{"formula": "IrSi", "sg": "Pnma", "case": "free-standing 3.14 nm thick (001) film, 40 atomic layers, both faces Si-terminated and cut 0.89 Å above the next Ir layer", "xc": "r2SCAN", "remark": "not checked against measurements", "energy ΔE above the bulk crystalline phase (T = 0 K) [eV atom⁻¹]": 0.134, "(E − E_bulk)/A at 0 K (A the nominal surface area) [J/m²]": 2.38}
{"formula": "intermetallic Pd2Al3", "sg": "#164", "case": "suspended (10-10)-oriented film, 3 nm in thickness,, 25 atomic layers, symmetric Al termination", "xc": "PBEsol on rescaled r2SCAN geometries", "remark": "not checked against measurements", "energy ΔE above the bulk crystal at T = 0 K with Al metal as the reservoir for atoms in excess of stoichiometry [eV atom⁻¹]": 0.098, "0 K surface excess energy per nominal area with a metallic Al reservoir for off-stoichiometric atoms [J/m²]": 1.49}
{"formula": "ruthenium silicide Ru2Si", "sg": "#62", "case": "unsupported nanowire of diameter 0.61 nm with its axis along [100], made, Ru8Si4 per period, 12 atoms in total", "xc": "PBEsol on rescaled r2SCAN geometries", "remark": "not checked against measurements", "energy ΔE above the bulk crystalline phase (T = 0 K) [eV atom⁻¹]": 1.576, "(E − E_bulk)/A at 0 K (A the nominal surface area) [J/m²]": 3.00}
{"formula": "hafnium silicide HfSi2", "sg": "#63", "case": "unsupported nanowire of diameter 0.47 nm with its axis along [100], made, HfSi3 per period, 4 atoms in total", "xc": "RPBE on rescaled r2SCAN geometries", "remark": "not checked against measurements", "per-atom excess energy E_exc vs. bulk (0 K, extra atoms vs. diamond Si) [eV atom⁻¹]": 1.612, "surface energy per nominal area at 0 K (excess atoms referenced to diamond-cubic Si) [J/m²]": 1.86}
{"formula": "TiAl", "sg": "P4/mmm", "case": "free-standing 2.95 nm thick (110) film, indices of the four-atom cell, 21 atomic layers, both faces Al-terminated", "xc": "PBEsol on rescaled r2SCAN geometries", "remark": "not checked against measurements", "energy ΔE above the bulk crystal at T = 0 K with Al metal as the reservoir for atoms in excess of stoichiometry [eV atom⁻¹]": 0.095, "0 K surface excess energy per nominal area with a metallic Al reservoir for off-stoichiometric atoms [J/m²]": 1.41}
{"formula": "intermetallic AuAl2", "sg": "#225", "case": "suspended (100)-oriented film, 0.8 nm in thickness,, 5 atomic layers, symmetric Al termination", "xc": "r2SCAN", "remark": "not checked against measurements", "energy ΔE above the bulk crystal at T = 0 K with Al metal as the reservoir for atoms in excess of stoichiometry [eV atom⁻¹]": 0.474, "0 K surface excess energy per nominal area with a metallic Al reservoir for off-stoichiometric atoms [J/m²]": 1.69}
{"formula": "intermetallic PtAl2", "sg": "#225", "case": "unsupported nanowire of diameter 0.94 nm with its axis along [100], made, Al16Pt8 per period, 24 atoms in total", "xc": "RPBE on rescaled r2SCAN geometries", "remark": "not checked against measurements", "energy ΔE above the bulk crystalline phase (T = 0 K) [eV atom⁻¹]": 0.623, "(E − E_bulk)/A at 0 K (A the nominal surface area) [J/m²]": 1.34}
{"formula": "Co", "sg": "#194", "case": "suspended (11-20)-oriented film, 1.84 nm in thickness,, number of atomic layers N = 15", "xc": "r2SCAN on rescaled PBEsol geometries", "remark": "not checked against measurements", "energy ΔE above the bulk crystalline phase (T = 0 K) [eV atom⁻¹]": 0.174, "(E − E_bulk)/A at 0 K (A the nominal surface area) [J/m²]": 2.44}
{"formula": "Ru2Al3", "sg": "I4/mmm", "case": "free-standing 2.14 nm thick (001) film, 15 atomic layers, both faces Al-terminated and cut 1.26 Å above the next Ru layer", "xc": "RPBE on rescaled r2SCAN geometries", "remark": "not checked against measurements", "energy ΔE above the bulk crystalline phase (T = 0 K) [eV atom⁻¹]": 0.095, "(E − E_bulk)/A at 0 K (A the nominal surface area) [J/m²]": 1.18}
{"formula": "tantalum carbide TaC", "sg": "#225", "case": "suspended (111)-oriented film, 2.97 nm in thickness,, 23 atomic layers, symmetric Ta termination", "xc": "RPBE on rescaled r2SCAN geometries", "remark": "not checked against measurements", "energy ΔE above the bulk crystal at T = 0 K with Ta metal as the reservoir for atoms in excess of stoichiometry [eV atom⁻¹]": 0.082, "0 K surface excess energy per nominal area with a metallic Ta reservoir for off-stoichiometric atoms [J/m²]": 1.73}
{"formula": "intermetallic Al3Ti", "sg": "#139", "case": "suspended (101)-oriented film, 1.83 nm in thickness,, D0₂₂ structure, 21 atomic layers, Al-terminated on both faces with the cut 0.87 Å above the next Al layer", "xc": "RPBE on rescaled r2SCAN geometries", "remark": "not checked against measurements", "energy ΔE above the bulk crystal at T = 0 K with Al metal as the reservoir for atoms in excess of stoichiometry [eV atom⁻¹]": 0.155, "0 K surface excess energy per nominal area with a metallic Al reservoir for off-stoichiometric atoms [J/m²]": 1.42}
{"formula": "palladium silicide Pd2Si", "sg": "#189", "case": "unsupported nanowire of diameter 0.87 nm with its axis along [2-1-10], made, Pd18Si9 per period, 27 atoms in total", "xc": "RPBE on rescaled r2SCAN geometries", "remark": "not checked against measurements; partly reconstructed from the ideal cut", "energy ΔE above the bulk crystalline phase (T = 0 K) [eV atom⁻¹]": 0.539, "(E − E_bulk)/A at 0 K (A the nominal surface area) [J/m²]": 1.29}